First-principles data

Q: What does PBEsol + Boltzmann transport with a constant relaxation time give for AsNbSi [No. 129] (r²SCAN geometry) (remark: the same calculation in r2SCAN missed its lab check on Hall coefficients for a constant mean free path; the mean Hall coefficient's sign depends on the scattering that is assumed)?
A: The ordinary Hall coefficient R0 at 295 K in a weak field parallel to a (negative for electron-like carriers) is -12.8 ×10⁻¹⁰ m³/C, the ordinary weak-field Hall coefficient at 295 K with the field along the c axis (negative for electron-like carriers) is -8.80 ×10⁻¹⁰ m³/C and the ordinary Hall effect (OHE) coefficient averaged over orientations at 295 K (weak field, negative for electrons) is -11.4 ×10⁻¹⁰ m³/C.

Q: What does r2SCAN+SOC + Boltzmann transport with a constant mean free path give for Pt3O4 (platinum oxide) [No. 223] (r²SCAN geometry) (remark: the same calculation in r2SCAN missed its lab check)?
A: The low-field ordinary Hall constant at 295 K (positive if hole-like) is 1.01 ×10⁻¹⁰ m³/C.

Q: What does LAK + Boltzmann transport with a constant mean free path give for Zr2Ni3Si4 [Cmce] (r2SCAN structure, axes a < c < b) (remark: the same calculation in r2SCAN missed its lab check; a component's sign depends on the scattering that is assumed; so anisotropic that a polycrystal's value can lie far from the mean)?
A: The ordinary Hall coefficient R0 at 295 K in a weak field parallel to a (negative for electron-like carriers) is 8.32 ×10⁻¹⁰ m³/C, the ordinary Hall coefficient R0 at 295 K in a weak field parallel to b (negative for electron-like carriers) is 2.53 ×10⁻¹⁰ m³/C, the ordinary weak-field Hall coefficient at 295 K with the field along the c axis (negative for electron-like carriers) is -0.813 ×10⁻¹⁰ m³/C and the ordinary Hall effect (OHE) coefficient averaged over orientations at 295 K (weak field, negative for electrons) is 3.35 ×10⁻¹⁰ m³/C.

Task: estimate the r2SCAN + Boltzmann transport with a constant relaxation time result for intermetallic CaIn [No. 221] (r²SCAN geometry) (remark: this method missed its lab check on Hall coefficients for a constant mean free path; the lattice has imaginary phonons at 295 K in one or more functionals; the mean Hall coefficient's sign depends on the scattering that is assumed).
Answer: low-field ordinary Hall constant at 295 K (positive if hole-like) -0.304 ×10⁻¹⁰ m³/C

Task: estimate the r2SCAN+SOC + Boltzmann transport with a constant relaxation time result for YRh2Ge2 (yttrium rhodium germanide) [No. 139] (r²SCAN geometry) (remark: the same calculation in r2SCAN missed its lab check on Hall coefficients for a constant mean free path; a component's sign depends on the scattering that is assumed).
Answer: ordinary Hall coefficient R0 at 295 K in a weak field parallel to a (negative for electron-like carriers) 7.42 ×10⁻¹⁰ m³/C, ordinary weak-field Hall coefficient at 295 K with the field along the c axis (negative for electron-like carriers) 7.01 ×10⁻¹⁰ m³/C and ordinary Hall effect (OHE) coefficient averaged over orientations at 295 K (weak field, negative for electrons) 7.28 ×10⁻¹⁰ m³/C

Q: What does PBEsol + Boltzmann transport with a constant relaxation time give for La10Si8O3 [P6/mmm] (r2SCAN structure) (remark: the same calculation in r2SCAN missed its lab check on Hall coefficients for a constant mean free path)?
A: The ordinary Hall coefficient R0 at 295 K in a weak field parallel to a (negative for electron-like carriers) is -2.86 ×10⁻¹⁰ m³/C, the ordinary weak-field Hall coefficient at 295 K with the field along the c axis (negative for electron-like carriers) is 1.36 ×10⁻¹⁰ m³/C and the ordinary Hall effect (OHE) coefficient averaged over orientations at 295 K (weak field, negative for electrons) is -1.45 ×10⁻¹⁰ m³/C.

Task: estimate the HSE06 + Boltzmann transport with a constant mean free path result for YPtP (yttrium platinum phosphide) [No. 187] (r²SCAN geometry) (remark: the same calculation in r2SCAN missed its lab check; a component's sign depends on the scattering that is assumed).
Answer: ordinary Hall coefficient R0 at 295 K in a weak field parallel to a (negative for electron-like carriers) -1.34 ×10⁻¹⁰ m³/C, ordinary weak-field Hall coefficient at 295 K with the field along the c axis (negative for electron-like carriers) 13.0 ×10⁻¹⁰ m³/C and ordinary Hall effect (OHE) coefficient averaged over orientations at 295 K (weak field, negative for electrons) 3.45 ×10⁻¹⁰ m³/C

Q: What does r2SCAN + Boltzmann transport with a constant relaxation time give for NbPtGe (niobium platinum germanide) [No. 62] (r²SCAN geometry, b < a < c setting) (remark: this method missed its lab check on Hall coefficients for a constant mean free path)?
A: The ordinary Hall coefficient R0 at 295 K in a weak field parallel to a (negative for electron-like carriers) is -4.51 ×10⁻¹⁰ m³/C, the ordinary Hall coefficient R0 at 295 K in a weak field parallel to b (negative for electron-like carriers) is -7.55 ×10⁻¹⁰ m³/C, the ordinary weak-field Hall coefficient at 295 K with the field along the c axis (negative for electron-like carriers) is -1.57 ×10⁻¹⁰ m³/C and the ordinary Hall effect (OHE) coefficient averaged over orientations at 295 K (weak field, negative for electrons) is -4.54 ×10⁻¹⁰ m³/C.

Q: What does PBEsol + Boltzmann transport with a constant mean free path give for L12 Ag3Mg (r²SCAN geometry) (remark: the same calculation in r2SCAN missed its lab check)?
A: The low-field ordinary Hall constant at 295 K (positive if hole-like) is -0.363 ×10⁻¹⁰ m³/C.

Q: What does r2SCAN+SOC + Boltzmann transport with a constant relaxation time give for intermetallic Ba2Pd [No. 62] (r²SCAN geometry, b < a < c setting) (remark: the same calculation in r2SCAN missed its lab check on Hall coefficients for a constant mean free path; so anisotropic that a polycrystal's value can lie far from the mean)?
A: The ordinary Hall coefficient R0 at 295 K in a weak field parallel to a (negative for electron-like carriers) is 26.8 ×10⁻¹⁰ m³/C, the ordinary Hall coefficient R0 at 295 K in a weak field parallel to b (negative for electron-like carriers) is 8.83 ×10⁻¹⁰ m³/C, the ordinary weak-field Hall coefficient at 295 K with the field along the c axis (negative for electron-like carriers) is 7.22 ×10⁻¹⁰ m³/C and the ordinary Hall effect (OHE) coefficient averaged over orientations at 295 K (weak field, negative for electrons) is 14.3 ×10⁻¹⁰ m³/C.

Task: estimate the r2SCAN+SOC + Boltzmann transport with a constant relaxation time result for intermetallic Os4Al13 [No. 12] (r2SCAN-relaxed structure, b < c < a) (remark: the same calculation in r2SCAN missed its lab check on Hall coefficients for a constant mean free path; so anisotropic that a polycrystal's value can lie far from the mean).
Answer: ordinary Hall effect (OHE) coefficient averaged over orientations at 295 K (weak field, negative for electrons) 6.79 ×10⁻¹⁰ m³/C

Task: estimate the HSE06 + Boltzmann transport with a constant relaxation time result for T2-phase B2GeTa5 (r²SCAN geometry) (remark: the same calculation in r2SCAN missed its lab check on Hall coefficients for a constant mean free path).
Answer: ordinary Hall coefficient R0 at 295 K in a weak field parallel to a (negative for electron-like carriers) 4.96 ×10⁻¹⁰ m³/C, ordinary weak-field Hall coefficient at 295 K with the field along the c axis (negative for electron-like carriers) 5.80 ×10⁻¹⁰ m³/C and ordinary Hall effect (OHE) coefficient averaged over orientations at 295 K (weak field, negative for electrons) 5.24 ×10⁻¹⁰ m³/C

Q: What does r2SCAN + Boltzmann transport with a constant relaxation time give for theta-Ni2Si [No. 194] (r²SCAN geometry) (remark: this method missed its lab check on Hall coefficients for a constant mean free path; the lattice has imaginary phonons at 295 K in one or more functionals)?
A: The ordinary Hall coefficient R0 at 295 K in a weak field parallel to a (negative for electron-like carriers) is 0.349 ×10⁻¹⁰ m³/C, the ordinary weak-field Hall coefficient at 295 K with the field along the c axis (negative for electron-like carriers) is 1.87 ×10⁻¹⁰ m³/C and the ordinary Hall effect (OHE) coefficient averaged over orientations at 295 K (weak field, negative for electrons) is 0.857 ×10⁻¹⁰ m³/C.

Task: estimate the r2SCAN+SOC + Boltzmann transport with a constant relaxation time result for ScCd7 [Cmcm] (r2SCAN structure, axes a < c < b) (remark: the same calculation in r2SCAN missed its lab check on Hall coefficients for a constant mean free path; the mean Hall coefficient's sign depends on the scattering that is assumed).
Answer: ordinary Hall coefficient R0 at 295 K in a weak field parallel to a (negative for electron-like carriers) -2.31 ×10⁻¹⁰ m³/C, ordinary Hall coefficient R0 at 295 K in a weak field parallel to b (negative for electron-like carriers) -3.10 ×10⁻¹⁰ m³/C, ordinary weak-field Hall coefficient at 295 K with the field along the c axis (negative for electron-like carriers) -4.14 ×10⁻¹⁰ m³/C and ordinary Hall effect (OHE) coefficient averaged over orientations at 295 K (weak field, negative for electrons) -3.19 ×10⁻¹⁰ m³/C

Q: What does r2SCAN + Boltzmann transport with a constant mean free path give for Ni3Sn-type Al3La [No. 194] (r²SCAN geometry) (remark: this method missed its lab check; the mean Hall coefficient's sign depends on the scattering that is assumed; the bands' parts of the mean Hall coefficient nearly cancel, so unequal scattering could change even its sign; so anisotropic that a polycrystal's value can lie far from the mean)?
A: The ordinary Hall coefficient R0 at 295 K in a weak field parallel to a (negative for electron-like carriers) is 2.71 ×10⁻¹⁰ m³/C, the ordinary weak-field Hall coefficient at 295 K with the field along the c axis (negative for electron-like carriers) is -9.70 ×10⁻¹⁰ m³/C and the ordinary Hall effect (OHE) coefficient averaged over orientations at 295 K (weak field, negative for electrons) is -1.43 ×10⁻¹⁰ m³/C.

Q: What does PBEsol + Boltzmann transport with a constant relaxation time give for Ni4Au2Si7 [C2/m] (r2SCAN structure, axes b < c < a) (remark: the same calculation in r2SCAN missed its lab check on Hall coefficients for a constant mean free path; so anisotropic that a polycrystal's value can lie far from the mean)?
A: The ordinary Hall effect (OHE) coefficient averaged over orientations at 295 K (weak field, negative for electrons) is 7.17 ×10⁻¹⁰ m³/C.

Q: What does PBEsol + Boltzmann transport with a constant relaxation time give for AlB2-type TaB2 [P6/mmm] (r2SCAN structure) (remark: the same calculation in r2SCAN missed its lab check on Hall coefficients for a constant mean free path)?
A: The ordinary Hall coefficient R0 at 295 K in a weak field parallel to a (negative for electron-like carriers) is -1.19 ×10⁻¹⁰ m³/C, the ordinary weak-field Hall coefficient at 295 K with the field along the c axis (negative for electron-like carriers) is -0.937 ×10⁻¹⁰ m³/C and the ordinary Hall effect (OHE) coefficient averaged over orientations at 295 K (weak field, negative for electrons) is -1.11 ×10⁻¹⁰ m³/C.

Q: What does PBEsol + Boltzmann transport with a constant mean free path give for Ti5CuSb3 (titanium copper antimonide) [No. 193] (r²SCAN geometry) (remark: the same calculation in r2SCAN missed its lab check; so anisotropic that a polycrystal's value can lie far from the mean)?
A: The ordinary Hall coefficient R0 at 295 K in a weak field parallel to a (negative for electron-like carriers) is 5.43 ×10⁻¹⁰ m³/C, the ordinary weak-field Hall coefficient at 295 K with the field along the c axis (negative for electron-like carriers) is -18.5 ×10⁻¹⁰ m³/C and the ordinary Hall effect (OHE) coefficient averaged over orientations at 295 K (weak field, negative for electrons) is -2.56 ×10⁻¹⁰ m³/C.

Q: What does LAK + Boltzmann transport with a constant relaxation time give for CuAl2-type BCr2 (r²SCAN geometry) (remark: the same calculation in r2SCAN missed its lab check on Hall coefficients for a constant mean free path; the lattice has imaginary phonons at 295 K in one or more functionals; a component's sign depends on the scattering that is assumed; so anisotropic that a polycrystal's value can lie far from the mean)?
A: The ordinary Hall coefficient R0 at 295 K in a weak field parallel to a (negative for electron-like carriers) is -3.43 ×10⁻¹⁰ m³/C, the ordinary weak-field Hall coefficient at 295 K with the field along the c axis (negative for electron-like carriers) is -3.07 ×10⁻¹⁰ m³/C and the ordinary Hall effect (OHE) coefficient averaged over orientations at 295 K (weak field, negative for electrons) is -3.31 ×10⁻¹⁰ m³/C.

Q: What does r2SCAN+SOC + Boltzmann transport with a constant mean free path give for AsLaNNi2 [No. 63] (r²SCAN geometry, a < c < b setting) (remark: the same calculation in r2SCAN missed its lab check; a component's sign depends on the scattering that is assumed)?
A: The ordinary Hall coefficient R0 at 295 K in a weak field parallel to a (negative for electron-like carriers) is 0.953 ×10⁻¹⁰ m³/C, the ordinary Hall coefficient R0 at 295 K in a weak field parallel to b (negative for electron-like carriers) is -0.301 ×10⁻¹⁰ m³/C, the ordinary weak-field Hall coefficient at 295 K with the field along the c axis (negative for electron-like carriers) is -1.60 ×10⁻¹⁰ m³/C and the ordinary Hall effect (OHE) coefficient averaged over orientations at 295 K (weak field, negative for electrons) is -0.317 ×10⁻¹⁰ m³/C.

Q: What does r2SCAN + Boltzmann transport with a constant relaxation time give for intermetallic Hf3Au2Al [No. 227] (r²SCAN geometry) (remark: this method missed its lab check on Hall coefficients for a constant mean free path)?
A: The low-field ordinary Hall constant at 295 K (positive if hole-like) is 5.89 ×10⁻¹⁰ m³/C.

Q: What does HSE06 + Boltzmann transport with a constant relaxation time give for intermetallic Hf2Pd2In [No. 127] (r²SCAN geometry) (remark: the same calculation in r2SCAN missed its lab check on Hall coefficients for a constant mean free path; so anisotropic that a polycrystal's value can lie far from the mean)?
A: The ordinary Hall coefficient R0 at 295 K in a weak field parallel to a (negative for electron-like carriers) is 2.13 ×10⁻¹⁰ m³/C, the ordinary weak-field Hall coefficient at 295 K with the field along the c axis (negative for electron-like carriers) is 9.75 ×10⁻¹⁰ m³/C and the ordinary Hall effect (OHE) coefficient averaged over orientations at 295 K (weak field, negative for electrons) is 4.67 ×10⁻¹⁰ m³/C.

Task: estimate the LAK + Boltzmann transport with a constant relaxation time result for intermetallic ZrCu5 [No. 216] (r²SCAN geometry) (remark: the same calculation in r2SCAN missed its lab check on Hall coefficients for a constant mean free path; the mean Hall coefficient's sign depends on the scattering that is assumed).
Answer: low-field ordinary Hall constant at 295 K (positive if hole-like) -0.660 ×10⁻¹⁰ m³/C

Q: What does RPBE + Boltzmann transport with electron-phonon scattering give for intermetallic LaPd [No. 63] (lattice constants a < c < b) (remark: the same calculation in r2SCAN missed its lab check on Hall coefficients for a constant mean free path)?
A: The ordinary Hall coefficient R0 at 295 K in a weak field parallel to a (negative for electron-like carriers) is -0.981 ×10⁻¹⁰ m³/C, the ordinary Hall coefficient R0 at 295 K in a weak field parallel to b (negative for electron-like carriers) is 1.04 ×10⁻¹⁰ m³/C, the ordinary weak-field Hall coefficient at 295 K with the field along the c axis (negative for electron-like carriers) is -0.595 ×10⁻¹⁰ m³/C, the ordinary Hall effect (OHE) coefficient averaged over orientations at 295 K (weak field, negative for electrons) is -0.179 ×10⁻¹⁰ m³/C and the lattice-scattering-limited Hall mobility at 295 K based on averages over directions is 0.89 cm2/V·s.

Task: estimate the PBEsol + Boltzmann transport with a constant mean free path result for MAX-phase CGaV2 (r²SCAN geometry) (remark: the same calculation in r2SCAN missed its lab check).
Answer: ordinary Hall coefficient R0 at 295 K in a weak field parallel to a (negative for electron-like carriers) -2.15 ×10⁻¹⁰ m³/C, ordinary weak-field Hall coefficient at 295 K with the field along the c axis (negative for electron-like carriers) 0.508 ×10⁻¹⁰ m³/C and ordinary Hall effect (OHE) coefficient averaged over orientations at 295 K (weak field, negative for electrons) -1.26 ×10⁻¹⁰ m³/C

Q: What does r2SCAN+SOC + Boltzmann transport with a constant relaxation time give for SrPtGe (strontium platinum germanide) [No. 198] (r²SCAN geometry) (remark: the same calculation in r2SCAN missed its lab check on Hall coefficients for a constant mean free path)?
A: The low-field ordinary Hall constant at 295 K (positive if hole-like) is 10.9 ×10⁻¹⁰ m³/C.

Task: estimate the r2SCAN + Boltzmann transport with a constant mean free path result for tetragonal Pt2Si (r²SCAN geometry) (remark: this method missed its lab check; the mean Hall coefficient's sign depends on the scattering that is assumed; the bands' parts of the mean Hall coefficient nearly cancel, so unequal scattering could change even its sign; so anisotropic that a polycrystal's value can lie far from the mean).
Answer: ordinary Hall coefficient R0 at 295 K in a weak field parallel to a (negative for electron-like carriers) -0.301 ×10⁻¹⁰ m³/C, ordinary weak-field Hall coefficient at 295 K with the field along the c axis (negative for electron-like carriers) 0.799 ×10⁻¹⁰ m³/C and ordinary Hall effect (OHE) coefficient averaged over orientations at 295 K (weak field, negative for electrons) 0.066 ×10⁻¹⁰ m³/C

Q: What does HSE06 + Boltzmann transport with a constant mean free path give for CsCl-type LuPd [No. 221] (r²SCAN geometry) (remark: the same calculation in r2SCAN missed its lab check)?
A: The low-field ordinary Hall constant at 295 K (positive if hole-like) is -0.740 ×10⁻¹⁰ m³/C.

Task: estimate the LAK + Boltzmann transport with a constant mean free path result for hexagonal HfPRu (r²SCAN geometry) (remark: the same calculation in r2SCAN missed its lab check; a component's sign depends on the scattering that is assumed; so anisotropic that a polycrystal's value can lie far from the mean).
Answer: ordinary Hall coefficient R0 at 295 K in a weak field parallel to a (negative for electron-like carriers) 0.310 ×10⁻¹⁰ m³/C, ordinary weak-field Hall coefficient at 295 K with the field along the c axis (negative for electron-like carriers) 19.6 ×10⁻¹⁰ m³/C and ordinary Hall effect (OHE) coefficient averaged over orientations at 295 K (weak field, negative for electrons) 6.74 ×10⁻¹⁰ m³/C

Q: What does r2SCAN+SOC + Boltzmann transport with a constant mean free path give for intermetallic CaPtGa [No. 62] (r²SCAN geometry, b < a < c setting) (remark: the same calculation in r2SCAN missed its lab check; the mean Hall coefficient's sign depends on the scattering that is assumed; so anisotropic that a polycrystal's value can lie far from the mean)?
A: The ordinary Hall coefficient R0 at 295 K in a weak field parallel to a (negative for electron-like carriers) is -0.201 ×10⁻¹⁰ m³/C, the ordinary Hall coefficient R0 at 295 K in a weak field parallel to b (negative for electron-like carriers) is -3.55 ×10⁻¹⁰ m³/C, the ordinary weak-field Hall coefficient at 295 K with the field along the c axis (negative for electron-like carriers) is -0.398 ×10⁻¹⁰ m³/C and the ordinary Hall effect (OHE) coefficient averaged over orientations at 295 K (weak field, negative for electrons) is -1.38 ×10⁻¹⁰ m³/C.

Task: estimate the PBEsol + Boltzmann transport with a constant mean free path result for Na3Hg2 [P42/mnm] (r2SCAN structure) (remark: the same calculation in r2SCAN missed its lab check; so anisotropic that a polycrystal's value can lie far from the mean).
Answer: ordinary Hall coefficient R0 at 295 K in a weak field parallel to a (negative for electron-like carriers) 1.34 ×10⁻¹⁰ m³/C, ordinary weak-field Hall coefficient at 295 K with the field along the c axis (negative for electron-like carriers) -14.6 ×10⁻¹⁰ m³/C and ordinary Hall effect (OHE) coefficient averaged over orientations at 295 K (weak field, negative for electrons) -3.96 ×10⁻¹⁰ m³/C

Q: What does PBEsol + Boltzmann transport with a constant mean free path give for intermetallic LaPdIn2 [No. 63] (r²SCAN geometry, a < c < b setting) (remark: the same calculation in r2SCAN missed its lab check; a component's sign depends on the scattering that is assumed)?
A: The ordinary Hall coefficient R0 at 295 K in a weak field parallel to a (negative for electron-like carriers) is 0.472 ×10⁻¹⁰ m³/C, the ordinary Hall coefficient R0 at 295 K in a weak field parallel to b (negative for electron-like carriers) is 3.52 ×10⁻¹⁰ m³/C, the ordinary weak-field Hall coefficient at 295 K with the field along the c axis (negative for electron-like carriers) is -0.340 ×10⁻¹⁰ m³/C and the ordinary Hall effect (OHE) coefficient averaged over orientations at 295 K (weak field, negative for electrons) is 1.22 ×10⁻¹⁰ m³/C.